Crystal & Space group & Functional & Result \\
\hline
SrSeO4 & Cmcm & HSEsol & calculated smallest direct gap 6.324 eV \\
Hg3Mg2S4Se & Imm2 & DFT-HSE06 & calculated band gap 0.00 eV \\
Cs2BaSrTe2F2 & P4mm & DFT-PBEsol & volume 31.5 Å³/atom \\
Ag4CuIn & P4/mmm & DFT-HSE06 & density of states within about 0.2 eV of the Fermi level 0.264 states/eV per atom \\